Simulation summary

Calculations on gaseous Ti(MeCp)H3 with PBE0-D3(BJ) yield a shortest Ti-C distance (centre to ligand) of 2.317 Å, a longest Ti-C distance (centre to ligand) of 2.334 Å, a Ti-H distance (centre to ligand) of 1.713 Å, an intrinsic atomic orbital charge on the central Ti of 1.13 e and a Bader charge on the central Ti of 1.83 e.
With ωB97M-V//ωB97X-D3(BJ), we obtain for the gas-phase DEA channel C₄H₂ + e⁻ → CHCC + CH⁻ (parent molecule: butadiyne) (remark: not checked against measurements) a thermochemical threshold energy at 0 K of 7.44 eV.
Calculations on a Cu-on-Hf substitution in hafnium(IV) silicate (I4₁/amd, tetragonal) (most favourable atomic arrangement for each defect charge) with DD-r2SCAN (remark: the supercell may bias an open shell's anisotropy; not checked against measurements) yield a lowest principal value of the elastic dipole (positive if it expands the crystal) (charge -2, Fermi level at the valence band top) of -2.7 eV, a middle principal value of the elastic dipole (positive if it expands the crystal) (charge -2, Fermi level at the valence band top) of -0.4 eV and a highest principal value of the elastic dipole (positive if it expands the crystal) (charge -2, Fermi level at the valence band top) of 9.9 eV.
Calculations on a vacancy–vacancy defect pair (V_{Al}–V_{N}) in wurtzite aluminium nitride (net charge 0 e) with r2SCAN meta-GGA yield a Bader charge of N (mean over 2 atoms 2.5 Å from the defect's centre) of -2.32 e, a Bader charge of N (one atom 2.6 Å from the defect's centre) of -2.32 e, a Bader charge of Al (mean over 2 atoms 2.7 Å from the defect's centre) of 2.32 e, a Bader charge of Al (one atom 2.9 Å from the defect's centre) of 2.40 e, a Bader charge of Al (one atom 3.0 Å from the defect's centre) of 2.36 e and a Bader charge of Al (mean over 2 atoms 3.2 Å from the defect's centre) of 2.40 e.
With ωB97M-V//ωB97X-D3(BJ), we obtain for the gas-phase reaction CHFBr₂⁻ (weakly bound complex) → CHBr₂ + F⁻ (remark: not checked against measurements) a dissociation energy at 0 K of 2.31 eV.
With r2SCAN meta-GGA, we obtain for a C dangling bond (backed by three Si, a C adatom on the hollow site) near the interface of SiO2 on the polar faces of 4H-SiC (model 4) (0.5 Å into the amorphous SiO2 from interface 1, the Si face, (0001), of 4H-SiC against SiO2, total charge 0, reaction: C• + H2 → C-H + H) (remark: one path at one site in one model; the released atom ends up bonded, not free; only H's modes are counted; the same calculation in HSE06 missed its lab check) a zero-point correction to the forward barrier (with hydrogen) of -0.077 eV, a zero-point correction to the forward barrier (with deuterium) of -0.054 eV, a zero-point correction to the reverse barrier (with hydrogen) of -0.244 eV, a zero-point correction to the reverse barrier (with deuterium) of -0.172 eV, a zero-point correction to the reaction energy (with hydrogen) of 0.167 eV and a zero-point correction to the reaction energy (with deuterium) of 0.118 eV.
With ωB97M-V//r2SCAN+rVV10, we obtain for SiMe3(NMe2) adsorbed on amorphous Si3N4 with 4.3 NH2 and 4.3 NH per nm² (molecular adsorbate, areal density 0.86 nm⁻²) (remark: not checked against measurements; one small patch, and a learned potential made the glass; the surface is metastable, as it has a lower form) an adsorption energy (negative if bound) of -0.78 eV.
With rev-vdW-DF2, we obtain for the elementary step CC(O)CHC(CF₂)O* + * → CHC(CF₂)O* + CCO* on Cu(111) (remark: not checked against measurements) a reaction energy (each species adsorbed separately) of -0.22 eV.
Calculations on the gas-phase dissociative ionization e⁻ + PH2(SH) → PH2⁺ + SH + 2 e⁻ with B2GP-PLYP-D3(BJ)//ωB97X-D3(BJ) (remark: not checked against measurements) yield a thermochemical threshold energy at 0 K of 12.50 eV.
Calculations on a Zn atom (bonded to 3 O; to 4 O without the defect; 2.27 Å from the defect) at an O vacancy (charge 0; the missing O was bonded to 3 In and 1 Zn; nearest metals In at 1.7 Å, In at 2.1 Å, Zn at 2.3 Å, In at 2.4 Å and Zn at 3.3 Å) in a-In–Ga–Zn–O with cation ratio In:Ga:Zn = 4:1:1 with HSE06 on r2SCAN geometries (remark: such values missed their lab check; a learned potential made the glass; it may ionize in a larger cell) yield a quadrupole coupling C_Q of ⁶⁷Zn of 39.5 MHz.
Calculations on the attack of HCl(aq) that breaks the Si–N bond of Si(OH)₃-NH₂ (a cluster representing silicon nitride) (microsolvated by 3 additional H2O, c(preassociated etchant) = 1 mol/L, associative path) with ωB97M-V/C-PCM//B3LYP-D4 (remark: this method missed its lab check; ωB97M-V's Si-N barriers are far below those from measured etch rates) yield a Gibbs energy barrier at 25 °C (largest rise from the reactants or any minimum reached first) of 48.8 kJ/mol and a log10 of the Eyring rate per bond in s⁻¹ (25 °C, 1 mol/L of preassociated etchant) of 4.2.
Calculations on the reaction ZnCl₂(AsH₃)(g) → ZnCl(AsH₃)(g) + Cl(g) with CCSD(T)//ωB97X-D3(BJ) (remark: not checked against measurements) yield a bond dissociation energy at 0 K of 4.56 eV.
Calculations on the gas-phase ion-pair formation e⁻ + SO2F → SOF⁺ + O⁻ + e⁻ with PBE0-D3(BJ)//ωB97X-D3(BJ) (remark: not checked against measurements) yield a thermochemical threshold energy at 0 K of 12.28 eV.
Calculations on the band of the wag of SiH2 bonded to Ge and Si (mixed with the twist of SiH2 bonded to Ge and Si; one mode per cell) at the reacting site after the step Si2H6(g) → Si2H5* + H* (at the two atoms of one dimer (bare Si and bare Ge)) on (2×1) reconstruction of clean Si(001) (A_cell = 2.4 nm²) with DFT (PBEsol) (remark: not checked against measurements; the product may have lower forms) yield an infrared intensity (per cell, field normal to the surface) of 2.1 km/mol.
With RPBE//rev-vdW-DF2, we obtain for Br loss from MoOBr* to give MoO* and Br* on the Si-terminated (101̄1) facet of hexagonal-phase MoSi₂ (remark: the surface itself rearranges) an activation barrier from the adsorbed reactant of 0.78 eV.
With r2SCAN+rVV10, we obtain for a free-standing (101) slab of monoclinic (P21/c) HfO₂ with 8 cation layers (clean slab) (remark: this method missed its lab check) a change from the bulk in the spacing between cation layers 1 and 2 (counted from the surface, mean of both faces) of -27.4 %, a change from the bulk in the spacing between cation layers 2 and 3 (counted from the surface, mean of both faces) of 18.1 %, a change from the bulk in the spacing between cation layers 3 and 4 (counted from the surface, mean of both faces) of -3.9 % and a change from the bulk in the spacing between cation layers 4 and 5 (counted from the surface, mean of both faces) of 3.4 %.
With transition-state theory on RPBE//r2SCAN+rVV10, we obtain for the reaction Ru(dmbd)(CO)3 → Ru(dmbd)(CO)2* + CO* (dissociative adsorption; dmbd = 2,3-dimethylbutadiene) on clean (110) surface of Ta (lateral cell area of 1.23 nm²) (remark: r2SCAN+rVV10 missed its lab check on barriers) a log10 of the rate constant of crossing the barrier in s⁻¹ (from the adsorbed state, 100 °C) of 10.1, a log10 of the rate constant of crossing the barrier in s⁻¹ (from the adsorbed state, 200 °C) of 10.7, a log10 of the rate constant of crossing the barrier in s⁻¹ (from the adsorbed state, 300 °C) of 11.1 and a log10 of the rate constant of crossing the barrier in s⁻¹ (from the adsorbed state, 400 °C) of 11.3.
With optB88-vdW//rev-vdW-DF2, we obtain for MoH2Cp2 adsorbed on Mo(110) precovered with 11.4 O per nm² (lateral cell area: 1.75 nm²) (remark: the same calculation in rev-vdW-DF2 missed its lab check on clean surfaces; an adsorbed state may be short-lived; it may split as it lands; the layer has a lower arrangement that the search missed; it binds differently on the clean surface) a change in adsorption energy from the clean surface (positive if weaker) of 1.01 eV.
With r2SCAN+rVV10//rev-vdW-DF2, we obtain for F atom transfer from adsorbed AlH₃F to the Al-terminated Al₃Ti(110) surface, leaving AlH₃* (remark: this method puts whole depositions too far uphill) a reaction energy (each species adsorbed separately) of 0.28 eV.
Calculations on a Ga atom (neighbours O at 1.83, 1.86 and 1.92 Å; H at 1.55 Å; nearest metal Zn at 2.95 Å; 1.55 Å from the defect) at interstitial H (charge -1; as H on metal; nearest metals Ga at 1.6 Å, Ga at 2.9 Å, Ga at 3.1 Å, In at 3.2 Å and In at 3.2 Å) in a-In–Ga–Zn–O with cation ratio In:Ga:Zn = 1:4:1 with LAK on r2SCAN geometries (remark: such values missed their lab check; a learned potential made the glass; usually not the lowest form at this charge; includes a lasting rearrangement of the glass) yield a quadrupole coupling C_Q of ⁷¹Ga of -22.4 MHz and a field-gradient asymmetry η of 0.61.
Calculations on a free pair of neutral bromine and rhodium atoms (lowest unrestricted SCF solution located) with scalar-relativistic Hartree-Fock (remark: unlike r2SCAN's) yield a net number of unpaired spins (0.3 Å apart) of 2.
With r2SCAN+rVV10, we obtain for MgCp2 adsorbed on amorphous SiO2 with 4.1 OH per nm² (coverage 0.69 per nm², intact) (remark: partly dissociated, with a bond stretched by over 18%; one small patch, and a learned potential made the glass; the surface is metastable, as it has a lower form) a net Bader charge on the adsorbate of 0.16 e and a vacuum level shift on adsorption of 0.33 eV.
With HSE06 hybrid DFT, we obtain for the O vacancy in wurtzite zinc monoxide (most favourable atomic arrangement for each defect charge) (remark: not checked against measurements) a relaxation volume (charge +2, Fermi level at the valence band top) of 14.6 Å³, a relaxation volume (charge +2, Fermi level at the conduction band bottom) of 19.8 Å³, a slope of the formation energy with tensile biaxial strain in the (001) plane (charge +2, Fermi level at the valence band top) of -181 meV/% and a slope of the formation energy with tensile strain under uniaxial stress along [100] (charge +2, Fermi level at the valence band top) of -51 meV/%.
With binary-encounter-Bethe (BEB) theory on Hartree-Fock orbitals with an ωB97M-V threshold, we obtain for gaseous Pt(MeCp)Me3 (name: trimethyl(methylcyclopentadienyl)platinum) (remark: not checked against measurements; Hartree-Fock's electronic state may differ from DFT's) an electron-impact ionization rate coefficient (Maxwellian electrons, kT = 2 eV) of 1.2e-15 m³/s, an electron-impact ionization rate coefficient (Maxwellian electrons, kT = 3 eV) of 7.2e-15 m³/s, an electron-impact ionization rate coefficient (Maxwellian electrons, kT = 5 eV) of 4.1e-14 m³/s and an electron-impact ionization rate coefficient (Maxwellian electrons, kT = 10 eV) of 2e-13 m³/s.